| Compound | Theory | Hirshfeld partial charge on the Al atom of the first product [e] | C-H bond length in the second product (bond formed by the reaction) [angstrom] | C–H Mayer bond order in the second product (new bond) | Hirshfeld partial charge q(C) in the second product [e] |
|---|---|---|---|---|---|
| homogeneous gas reaction AlH(CH3)2 + CF3 → Al(CH3)2 + CHF3 (abstraction route) | ωB97X-D3(BJ) | 0.37 | 1.10 | 0.99 | 0.21 |
| homogeneous gas reaction Al(CH3)2Cl + CF3 → Al(CH2)(CH3)Cl + CHF3 (abstraction route) | ωB97X-D3(BJ) | 0.55 | 1.10 | 0.99 | 0.21 |